InGa2P3 (space group Cmc21), -1.2% biaxial strain in the (100) plane by DFT (LDA) → calculated band gap 1.06 eV
GeSi7 (space group No. 115) by DFT (r2SCAN) (remark: without LO-TO splitting) → highest zone-center phonon frequency 509 cm⁻¹
TiTaO4 (space group No. 109) by PBEsol+DMFT → largest lasting moment of a d shell in the paramagnet 0.905 μB, largest instantaneous moment of a d shell 1.339 μB
Ca2Pd3Au (space group R-3m) by r2SCAN+SOC → density of states within about 0.2 eV of the Fermi level 0.412 states/eV per atom